First-principles data

We ran r2SCAN+D3(BJ) on monoclinic Ca2V2O7 (C2/m) (remark: doubtful) and found that its hole mass (harmonic mean over directions) is 3.565 m_e.
We ran HSE06 hybrid DFT on N_i[0] in trigonal ZrNb2MoN4 (P3m1) (32-atom simulation cell) and found that its density of states within about 0.4 eV of the Fermi level is 0.235 states/eV per atom.
When L21 TiPd2In is calculated with DFT (PBEsol), the density of states within about 0.4 eV of the Fermi level is 0.759 states/eV per atom.
When monoclinic RhCo3Ni2 (Pm) is calculated with HSEsol, the magnetic moment is 1.44 μB per atom.
We ran DFT (PBEsol) on V_Br[0] in tetragonal Fr2PoCl4Br2 (I4/mmm) (supercell size: 36 atoms, reference: pure elements) and found that its formation energy is 1.95 eV.
When rhombohedral SrAu4CuGa2(10-10) surface (R-3m) (6.3-Å-thick slab) is calculated with r2SCAN meta-GGA, the mean distance to the nearest neighbour is 2.639 Å, the distance between the film's outermost nuclei is 5.827 Å and the shortest distance between two atoms is 2.504 Å.
We ran TM on tetragonal TaIrCoAl (P4mm) and found that its density of states within about 0.4 eV of the Fermi level is 0.621 states/eV per atom.
We ran r2SCAN+rVV10 on V_Ti[0] in tetragonal Ti2MoRu (P4/mmm) (32-atom simulation cell) and found that its density of states within about 0.4 eV of the Fermi level is 0.751 states/eV per atom.
When V_Te[0] (site 7 of 7) in monoclinic CdHg6Te7 (Cm) (42-atom simulation cell) is calculated with HSE06 hybrid DFT, the computed gap between filled and empty levels is 0.128 eV.
We ran r2SCAN+D3(BJ) on a free-standing 2D crystal of monoclinic HfSnSe4 (P21/m) (2-layer slab) and found that its ionization energy is 6.15 eV.
We ran SevenNet-0 (machine-learned potential) on V_Ti[0] in rhombohedral TiNb5C3 (R3) (supercell size: 36 atoms, reference: pure elements) and found that its formation energy is 4.07 eV.
When tetragonal LaCoNiP2(100) surface (I-4m2) (5.7-Å-thick slab) is calculated with DFT (PBEsol) (remark: doubtful), the magnetic moment is 0.00 μB per atom.
We ran r2SCAN meta-GGA on a neutral Co interstitial in Zr6CoAs2 (P31m) (27-atom cell) and found that its largest shift of a host atom is 0.437 Å.
When the (110) surface of NaH3ZnO3 (P42bc) (7.6 Å film) is calculated with HSEsol, the computed band gap is 4.89 eV.
When V_Fe[0] in hexagonal Hf2Fe3Sn (P63/mmc) (supercell size: 36 atoms, reference: pure elements) is calculated with mBEEF (remark: doubtful: it includes the strain energy of another functional's geometry), the formation energy is 2.59 eV.
When orthorhombic BaNiSi(001) surface (Cmce) (11.3-Å-thick slab) is calculated with DFT (PBEsol), the computed band gap is 0.00 eV.